Q: What does r²SCAN shifted to the HSE06 gap give for YbAl2As2O7 (space group No. 155)?
A: The RI at 589 nm (polarization ⊥ c) is 2.13 and the c-axis refractive index at 589 nm is 2.23.

Q: What does r²SCAN+rVV10 give for C2H5N4O3PZn (space group No. 15)?
A: The m_e* (DOS) is 7.4 mₑ, the effective density of states at the conduction band edge at 300 K is 5.1e+20 cm^-3, the splitting between the lowest and second-lowest conduction bands is 0.00 eV, the effective mass of holes is 4.9 mₑ, the density-of-states mass m_d* for holes is 5.9 mₑ and the effective density of states for holes at T = 300 K is 3.6e+20 cm^-3.

Q: What does r²SCAN+rVV10 give for La4GeTeSe2 (space group No. 10)?
A: The barycentre of the filled part of the Se 4p band referenced to the Fermi energy is -4.16 eV.

Q: What does r²SCAN+rVV10 give for SbH2Cl6 (space group No. 15)?
A: The splitting between the top valence band and the next same-spin band is 0.17 eV.